Task: estimate the r²SCAN+rVV10 result for monoclinic PdRh3Te8 (C2/m).
Answer: interband contribution to ε_2 at 3 eV 12 and interband contribution to ε_2 at 5 eV 4.3

Q: What does r2SCAN give for Ca2AsN3 (Cmce)?
A: The principal EFG component V_zz at the As site is -9.59 ×10²¹ V/m², the EFG asymmetry (As) is 0.77, the As quadrupolar coupling magnitude is 72.1 MHz and the max. NQR freq. (As) is 39.4 MHz.

Q: What does r2SCAN give for Co6Al19 (C2/m)?
A: The first-neighbor distance r(Co–Al) is 2.22 angstrom.

Task: estimate the r2SCAN result for orthorhombic CuSi (Pnma).
Answer: ⟨q_Bader⟩(Cu) 0.01 e and ⟨q_Bader⟩(Si) -0.01 e